DFT (r2SCAN) predicts that TaMoN2 (P-6m2) has a shear modulus of elasticity of 186 GPa and an elastic modulus of 477 GPa.
r2SCAN+rVV10 predicts that SrCaBe(SO4)F4 (I-4m2) has a shear modulus of elasticity of 25 GPa and an elastic modulus of 67 GPa.
r2SCAN+rVV10 gives AuIn3P2Te2 (P-4m2) a shear modulus of elasticity of 21 GPa and an elastic modulus of 56 GPa.
r2SCAN+rVV10 gives Rb2SrHfO4 (P2/c) a shear modulus of elasticity of 47 GPa and an elastic modulus of 118 GPa.
r2SCAN+U predicts that Mo17O24 (R-3) has a shear modulus of elasticity of 58 GPa and an elastic modulus of 158 GPa.
r2SCAN+rVV10 predicts that La3Bi5O8I4Cl4 (P4mm) has a shear modulus of elasticity of 27 GPa and an elastic modulus of 67 GPa.
DFT (r2SCAN) predicts that LiZn6Mo16TcO56 (P1) has a shear modulus of elasticity of 14 GPa and an elastic modulus of 32 GPa.
DFT (r2SCAN) predicts that Li2MgNi (F-43m) has a shear modulus of elasticity of 16 GPa and an elastic modulus of 43 GPa.
r2SCAN+rVV10 gives Mg4SnGe11Se24 (P2) a shear modulus of elasticity of 23 GPa and an elastic modulus of 58 GPa.
DFT (r2SCAN) gives ZnAlAsTe (Pmn2_1) a shear modulus of elasticity of 33 GPa and an elastic modulus of 85 GPa.
r2SCAN+rVV10 predicts that NaLa3GeTe3 (I4_132) has a shear modulus of elasticity of 27 GPa and an elastic modulus of 68 GPa.
DFT (r2SCAN) predicts that La2Pb5Sn3 (Cmmm) has a shear modulus of elasticity of 17 GPa and an elastic modulus of 46 GPa.